With r²SCAN + a Boltzmann size-effect model, we obtain for Ru2Si2Y (space group I4/mmm, #139) ((001) single crystal, in-plane transport perpendicular to [100], fully diffuse surface scattering (p = 0)) (remark: not checked against measurements; its bulk resistivity comes from a calculation that missed its lab check) a thin-film resistivity at 295 K (5 nm thick) of 33.9 μΩ cm, a thin-film resistivity at 295 K (10 nm thick) of 26.5 μΩ cm and a thin-film resistivity at 295 K (20 nm thick) of 22.4 μΩ cm.

With DFT (r2SCAN), we obtain for an O atom (neighbours Ga at 1.94 Å (which has 5 O), Zn at 2.05 Å (4 O), Zn at 2.15 Å (4 O), In at 2.34 Å (6 O); 2.47 Å from the defect) at interstitial H (charge 0; as H on metal; nearest metals Zn at 1.7 Å, Ga at 2.5 Å, Ga at 2.8 Å, Ga at 2.9 Å and In at 2.9 Å) in a-In–Ga–Zn–O with cation ratio In:Ga:Zn = 1:2:1 (remark: a learned potential made the glass; this form is never the stable one in HSE06) a net s spin on the atom (in its PAW sphere) of 0.004 electrons and a net p spin on the atom (in its PAW sphere) of 0.102 electrons.

With rev-vdW-DF2, we obtain for AlHI(ads) → AlI(ads) + H(ads) on Al-terminated Al3Ta(110) (remark: this method missed its lab check; the top lies below the separated reactants or products) an activation barrier from the adsorbed reactant of 0.49 eV.

Calculations on wurtzite-type GaN with yttrium substituted on 16.7% of the cation sites ((0001) film, -2% epitaxial strain, one Ga40Y8N48 SQS supercell, single-domain state) with r²SCAN+rVV10 (remark: not checked against measurements) yield an elastic constant C11 of 307 GPa, an elastic constant C12 of 153 GPa, an elastic constant C13 of 123 GPa, an elastic constant C33 of 321 GPa and an elastic constant C44 of 67 GPa.

With transition-state theory on r²SCAN+rVV10, we obtain for the reaction O-H* + Ru(tmm)(CO)3 → O-Ru(CO)3(tmm·H)* (Ru(tmm)(CO)3 = tricarbonyl(trimethylenemethane)ruthenium) at a full inhibitor layer of (dimethylamino)trimethylsilane (bound by SiMe3(NMe2) + H* → SiC3H9* + C2H7N; 2.7 per nm²) on amorphous MoO3, OH coverage 4.1 nm⁻² (native MoOx model) (1.46 nm² supercell, gas pressure 10 Pa) (remark: not checked against measurements; a higher saddle may lie on the way; a surface atom is drawn up, over an unknown barrier; an unconfirmed saddle; one patch of a glass that a learned potential made; the product can fall back, so it assumes a further step that takes 1 s; with estimated vibrations) a log10 of the net rate per site in s⁻¹, ignoring competing reactions (150 °C) of -13.3, a log10 of the net rate per site in s⁻¹, ignoring competing reactions (250 °C) of -13.2 and a log10 of the net rate per site in s⁻¹, ignoring competing reactions (350 °C) of -13.3.

Calculations on wurtzite Ga0.75Sc0.25N with O on 12.5% of the anion sites and compensating vacancies on 4.17% of the cation sites (stress-free, one quasi-random Ga34Sc12N42O6 cell, uniform polarization reversal through the layered hexagonal structure) with DFT (r2SCAN) (remark: the same calculation in r2SCAN+rVV10 missed its lab check; real films switch at far lower fields) yield an intrinsic coercive field from the path's steepest slope (forward) of 27.2 MV/cm and an intrinsic coercive field from the path's steepest slope (backward) of 26.7 MV/cm.

With HSE06 on r²SCAN geometries, we obtain for a Zn atom (bonded to 4 O; 3.30 Å from the defect) at an O vacancy (charge 0; the missing O was bonded to 1 In and 2 Ga; nearest metals Ga at 1.6 Å, Ga at 1.6 Å, In at 2.7 Å, Ga at 3.2 Å and Zn at 3.3 Å) in amorphous In-Ga-Zn oxide (In:Ga:Zn = 2:1:2) (remark: such values missed their lab check; a learned potential made the glass; the sign means little, as η is near 1) a quadrupole coupling C_Q of ⁶⁷Zn of -18.8 MHz.

With PBEsol on rescaled r²SCAN geometries, we obtain for the Ti-Ti pair (Ti on Ir's site) in Ir (space group Fm-3m) (108-site supercell) (remark: the same calculation in r2SCAN missed its lab check on indium's pairs in Cu and Ag; the interaction reaches far, so further shells and periodic images may matter) a binding energy (of the most stable configuration found, positive if they attract) of -0.065 eV.

Calculations on the reaction HiPr-amd* → iPr-amd* + H* on Si-terminated CoSi2(111) (HiPr-amd: N,N'-diisopropylacetamidine, iPr-amd: N,N'-diisopropylacetamidinate) with harmonic transition-state theory on rev-vdW-DF2 (remark: this method missed its lab check on barriers; the barrier may be too low, as DFT didn't follow the whole path) yield a log10 of the forward rate constant in s⁻¹ (200 °C) of 5.6, a log10 of the forward rate constant in s⁻¹ (300 °C) of 6.9, a log10 of the forward rate constant in s⁻¹ (400 °C) of 7.8, a log10 of the backward rate constant in s⁻¹ (300 °C, per site at unit coverages) of 5.1 and a log10 of the reaction probability per collision from the gas (300 °C) of -0.1.

With DD-r²SCAN, we obtain for Zr on Hf's site in monoclinic HfO2 (space group P21/c) (in its lowest form at each charge) (remark: the supercell may bias an open shell's anisotropy; not checked against measurements) a lowest principal value of the elastic dipole (positive if it expands the crystal) (charge -1, Fermi level at the valence band top) of 1.3 eV, a middle principal value of the elastic dipole (positive if it expands the crystal) (charge -1, Fermi level at the valence band top) of 2.8 eV and a highest principal value of the elastic dipole (positive if it expands the crystal) (charge -1, Fermi level at the valence band top) of 10.2 eV.

With RPBE, we obtain for the (V(Ti)–Sn(Ti)) defect complex in C54 Si2Ti (in the lowest-energy configuration along its migration path) (remark: a rival form or path lies close; not checked against measurements) a relaxation volume of 9.0 Å³.

With HSE06 on r²SCAN geometries, we obtain for an O atom (neighbours In at 2.07 Å (which has 4 O), Zn at 2.21 Å (5 O), In at 2.27 Å (5 O), In at 2.30 Å (4 O); 2.76 Å from the defect) at an O vacancy (charge +1; the missing O was bonded to 1 In, 1 Ga and 1 Zn; nearest metals In at 2.3 Å, Zn at 2.3 Å, Ga at 2.6 Å, Zn at 3.2 Å and Zn at 3.4 Å) in low-density amorphous structure of InGaZnO4 at 5.53 grams per cubic centimetre (remark: not checked against measurements; a learned potential made the glass; it may ionize in a larger cell) an isotropic ¹⁷O hyperfine coupling of -106 MHz, a principal ¹⁷O hyperfine value (smallest in size) of -93.0 MHz, a principal ¹⁷O hyperfine value (middle in size) of -93.0 MHz and a principal ¹⁷O hyperfine value (largest in size) of -133 MHz.

Calculations on the reaction O-H* + RuCp2 → O-Ru(C5H5)* + CpH (first ligand exchange) on OH-terminated α-Al2O3(0001) with a bridging-OH coverage of 15.3 per nm² (1.37 nm² surface cell) with r²SCAN+rVV10 (remark: not checked against measurements; includes a rearrangement after desorption) yield a desorption energy of the gaseous product of -0.83 eV.

With DD-RSH-CAM, we obtain for As(i) in cubic O3Sc2 (remark: a lower state may be missing; the guest may have taken a host atom's site; a further charge may be stable; this method missed its lab check) a lowest stable charge of -3 e.

Calculations on the step along [011] on the (100) surface of Al (space group Fm-3m) (unreconstructed, one layer high) with r²SCAN+rVV10 on rescaled PBEsol geometries (remark: this method missed its lab check; not converged with the slab's thickness or the k-mesh) yield a step formation energy per length (extrapolated to an isolated step from terraces 4.3 to 15.6 Å wide) of 50.7 meV/Å.

With ωB97M-V//ωB97X-D3(BJ), we obtain for the gas-phase DEA reaction CFClI + e⁻ → CClI⁻ + F (remark: not checked against measurements) a thermochemical threshold energy at 0 K of 2.37 eV.

Calculations on the (H(i)–H(i)) defect complex in N2OSi2 (space group Cmc21, #36) (+1 charge state, S = 1/2, symmetry close to C1) with hybrid DFT (HSE06) (remark: this charge is never the stable one) yield a net spin on all the H atoms of 0.81 electrons, a net spin on all the N atoms of 0.13 electrons, a net spin on all the O atoms of 0.07 electrons and a net spin on all the Si atoms of 0.00 electrons.

Calculations on a C atom (bonded to 3 F and C; C-F 1.35 Å, C-C 1.52 Å) of intact adsorbed hexafluoroacetylacetone (enol) on bare Ru(0001) (coverage 0.99 per nm²) with r²SCAN ΔSCF on r²SCAN+rVV10 geometries (remark: its lab check passed, but had no case like this) yield a core-level C 1s binding energy (from the Fermi level, calibrated to one measured line) of 291.10 eV.

Calculations on Er on In's site in bixbyite In2O3 (space group Ia-3) (C2-symmetric In site, neutral) with PBEsol (partly with r²SCAN force constants) + T-matrix and Boltzmann transport (remark: the same calculation in r2SCAN missed its lab check) yield a threshold defect concentration (lowering the lattice thermal conductivity at 300 K by 10%) of 2.7e+20 cm⁻³.

Calculations on W(i) in W (space group Im-3m, #229) (two W atoms sharing one W site, pair axis roughly ∥ ⟨1-22⟩) with RPBE + dilute-defect thermodynamics with r²SCAN vibrations (remark: not checked against measurements) yield a log10 of the equilibrium concentration per lattice site at 400 °C of -68.6.

With rev-vdW-DF2//r²SCAN+rVV10, we obtain for the reaction O-[C2H6ClSi]* + Ru(EtCp)2 → O-Ru(EtCp)* + [C2H6ClSi]EtCp (Ru(EtCp)2 = bis(ethylcyclopentadienyl)ruthenium) at a full inhibitor layer of dichlorodimethylsilane (bound by SiMe2Cl2 + H* → SiC2H6Cl* + HCl; 2.8 per nm²), less one molecule per cell, on amorphous SiO2 film surface with an areal OH density of 4.1/nm² (1.45 nm² supercell) (remark: not checked against measurements; one patch of a glass that a learned potential made; the slab has a lower form) a reaction energy (from the separated reactants to the separated products) of 3.10 eV.

With LAK, we obtain for cubic Laves phase Al2Lu (space group Fd-3m) (remark: not checked against measurements) a product ρλ of resistivity and mean free path (constant mean free path) of 14.0 ×10⁻¹⁶ Ω m².

With r²SCAN-D4//ωB97X-D3(BJ), we obtain for the gas-phase dissociative ionization e⁻ + SnMe3(CH2tBu) → SnMe3⁺ + CH2tBu + 2 e⁻ (remark: not checked against measurements) a thermochemical threshold energy at 0 K of 8.97 eV.

With ωB97M-V//ωB97X-D3(BJ), we obtain for Sn⁺ production from gas-phase SnI⁺ by loss of atomic iodine (remark: not checked against measurements) a dissociation energy at 0 K of 2.67 eV.

Calculations on a surface Ru atom (bonded to 6 Al and 4 Ru, and to N of the adsorbate; 0.1 Å above the adsorbate-free surface's top heavy atom) beside reacted NO (split into N (on Al and Ru) and O (on Al and Ru)) on bare RuAl(110) (coverage 1.00 per nm²) with RPBE ΔSCF on r²SCAN+rVV10 geometries (remark: its lab check passed, but had no case like this; other products may be lower) yield a core-level Ru 3d5/2 binding-energy shift (relative to the substrate's own line) of 0.77 eV.

Calculations on a Ga atom (neighbours O at 1.83, 1.84 and 1.93 Å; H at 1.63 Å; nearest metal In at 2.93 Å; 1.63 Å from the defect) at an O vacancy holding one H (charge 0; as H on metal; the missing O was bonded to 1 In and 2 Ga; nearest metals In at 1.9 Å, Ga at 2.0 Å, Ga at 2.3 Å, Ga at 3.2 Å and Ga at 3.6 Å) in amorphous indium gallium oxide with an atomic In:Ga ratio of 1:5 with HSE06 on r²SCAN geometries (remark: not checked against measurements; a learned potential made the glass; this method's Ga and In couplings were 30 to 70% too small in two measured radicals; the isotropic part lacks core polarization; this form is never the stable one in HSE06) yield an isotropic ⁶⁹Ga hyperfine coupling of 470 MHz, a principal ⁶⁹Ga hyperfine value (smallest in size) of 443 MHz, a principal ⁶⁹Ga hyperfine value (middle in size) of 444 MHz and a principal ⁶⁹Ga hyperfine value (largest in size) of 525 MHz.

Calculations on Te(Si) in Si (charge 0, atom: Si with 3 Si at 2.34 Å and 1 Te at 2.64 Å, 2.6 Å from the defect) with r²SCAN ΔSCF (remark: such values missed their lab check; one k-point can split like atoms by about 0.3 eV; the frozen core may make Si's shifts 10 to 20% too large) yield an initial-state part of the Si 2p shift (relative to the perfect crystal) of 0.67 eV.

With RPBE//rev-vdW-DF2, we obtain for Cp adsorbed on Si-terminated IrSi(011) (axes b < a < c) (remark: the same calculation in rev-vdW-DF2 missed its lab check) a formation energy (against CH4(g) and H2(g)) of 6.39 eV.

With DFT (LDA), we obtain for P42/nmc HfO2 containing 3.12 cation% Y, 3.12 cation% Sc and compensating vacancies on 1.56% of O sites (0 GPa, Hf30YScO63 quasirandom supercell, single configuration) (remark: not checked against measurements; the tetragonal cell is distorted, and is tetragonal only on average) a mean optical permittivity of 5.12.

Calculations on atomic O adsorbed on hydroxylated monoclinic ZrO2(-111), with 4.5 bridging OH per nm² (areal density of adsorbates: 0.75 nm⁻²) with rev-vdW-DF2//r²SCAN+rVV10 (remark: not checked against measurements; a bond of the surface opens) yield an adsorption energy (negative if bound) of -2.92 eV and an adsorption energy (against half a free O2 molecule) of 0.16 eV.

Calculations on (Be, Zr)-codoped w-AlN with Be on 16.7% and Zr on 16.7% of cation sites (0 GPa, Al32Be8Zr8N48 quasirandom supercell, single configuration) with hybrid DFT (HSE06) (remark: this method missed its lab check) yield a computed band gap (counting any defect levels) of 3.45 eV.

Calculations on the reaction Sn* + 4 F* + 3 Hacac(g) → Sn vacancy + SnF(acac)3(g) + 3 HF(g) at a top Sn atom (originally bonded to 6 F) on SnF4(001) (1.65 nm² surface cell) with HSE06-D3(BJ)//r²SCAN+rVV10 (remark: r2SCAN+rVV10 missed its lab check on which materials etch) yield an overall reaction energy per atom removed of 3.86 eV.